DFT results

r2SCAN run on Cd3Zn5S5Se3 in Pm, I substituting for Se (next to 3 Cd and 1 Zn), 1 in 6 finished: calculated widest gap in the density of states around EF = 1.630 eV, calculated energy gap between occupied and unoccupied states = 0.000 eV
HSEsol run on Mg2PbF6 in #162, (11-20)-oriented surface, 10.6 Å slab finished: ionization potential (IP) = 8.68 eV
HSE06 run on Sr2OI2 in #72, substitutional Br on the I site, site fraction 1/12 finished: calculated widest gap in the density of states around EF = 4.445 eV, calculated energy gap between occupied and unoccupied states = 4.445 eV
r2SCAN+rVV10 run on Ag3SnSe3 in #148, neutral antisite Sn on the Ag sublattice, 28-atom supercell, elemental reference states (remark: doubtful: it includes the strain energy of another functional's geometry) finished: formation enthalpy = -0.43 eV
PBEsol run on CoCuAl3 in #160, (11-20)-oriented surface, 6.8 Å slab finished: total magnetic moment per atom = 0.23 Bohr magnetons per atom
BLYP run on IrGe4 in #152, substitutional Ru on the Ir site, site fraction 1/6 (remark: doubtful: it includes the strain energy of another functional's geometry) finished: substitution energy E_sub = 0.42 eV
r2SCAN run on MgZnO2 in #21, neutral O vacancy defect (site 1 of 2), 24-atom supercell, elemental reference states finished: formation enthalpy = 5.17 eV
r2SCAN run on Ba3In2P4 in #15, substitutional Si on the P site (site 1 of 2), site fraction 1/16 finished: substitution energy E_sub = 2.14 eV
MGGAC run on Sc2Pd3Au4 in #12, (100)-oriented surface, 8.6 Å slab finished: calculated band gap = 0.00 eV
r2SCAN run on Co5NiCu4 in P3m1, Ir substituting for Co (site 1 of 5), 20% Ir (remark: doubtful) finished: lattice constant c = 20.75 angstrom, atomic volume change ΔΩ/Ω0 = 5.107 %
HSE06 run on Pt2PdGe in #69, neutral antisite Ge on the Pd sublattice, 32-atom supercell, elemental reference states (remark: doubtful: it includes the strain energy of another functional's geometry) finished: formation enthalpy = 1.65 eV
HSE06 run on Sr2NbO4 in #139, (100)-oriented surface, 4.0 Å slab finished: workfunction = 2.29 eV